{"compound": "a Si vacancy near the interface of SiO2 on 4H-SiC(11-20)", "system": "3.8 Å into the 4H-SiC from interface 2, at a site bonded to 4 C", "method": "HSE06", "remark": "one site in one model", "net spin polarization N↑ − N↓ in charge state -1 [Bohr magnetons]": 3, "shortest C-C distance across the vacancy in charge state -1 [angstrom]": 3.30, "highest Hirshfeld atomic spin density, on C, q = -1 [Bohr magnetons]": 0.51}
{"compound": "oxygen vacancy with incorporated hydrogen near the interface of amorphous SiO2 on amorphous InGaZnO4, model 2", "system": "in the amorphous SiO2, 1.7 Å away from interface 1", "method": "HSE06", "remark": "one site in one model; the passivant doesn't stay bonded at the defect", "net spin polarization N↑ − N↓ in charge state +1 [Bohr magnetons]": 0.00, "closest-neighbor bond length of the H atom, to O, charge state +1 [angstrom]": 0.964, "IAO-based partial atomic charge on H at total charge +1 [e]": 0.39}
{"compound": "Si dangling bond (backed by three O) with added Cl near the interface of SiO2 on Si(001)", "system": "in the amorphous SiO2, 3.1 Å away from interface 1", "method": "HSE06", "remark": "one site in one model", "net spin polarization N↑ − N↓ in charge state 0 [Bohr magnetons]": 0.00, "closest-neighbor bond length of the Cl atom, to Si, charge state 0 [angstrom]": 2.034, "IAO-based partial atomic charge on Cl at total charge 0 [e]": -0.28}